Calculated properties

Q: What does revM06 give for Sr2MnSnO6 (I4/m)?
A: The largest atomic spin magnetic moment is 3.053 μ_B.

Q: What does PET-MAD-S 1.6 (machine-learned potential) give for Cu2Ga2Se2TeS (C2)?
A: The Hill-averaged shear modulus G_H is 28.52 GPa, the aggregate Young's modulus Y (VRH) is 74.34 GPa, the highest zone-center phonon frequency of the computed cell is 305.9 cm⁻¹, the enthalpy of mixing ΔH_mix from the I212121 end members CuGaSeTe and CuGaSeS is 6.300 meV/atom, the Poisson's ratio from the Hill-averaged bulk and shear moduli is 0.303 and the longitudinal wave velocity of the polycrystalline aggregate is 4.307 km/s.

Q: What does HSE give for HfGaAl (Imma)?
A: The ΔH_f is -0.48 eV atom⁻¹.

Task: estimate the GGA-PBEsol result for CaMgSeS (Amm2) (uniaxially strained by -2.4% along [010]).
Answer: theoretical direct band gap 2.570 eV

Q: What does AM05 give for CsAgSi2 (P4_2/mmc) (remark: doubtful: it relaxed to a cell whose proportions differ from the given one's by over 8%)?
A: The ΔH_f is 0.54 eV atom⁻¹.

Q: What does RS-DDH give for Ba2Sr2P2O (I4/mmm)?
A: The theoretical energy gap is 1.41 eV.

Task: estimate the TM result for Hf2PbN (P63/mmc).
Answer: cell volume per atom 16.9 A^3/atom

Q: What does HSE give for CaZrHf2O7 (C2)?
A: The shortest O nearest-neighbour distance is 1.943 Å and the distance from oxygen to the furthest atom in its first coordination sphere is 2.352 Å.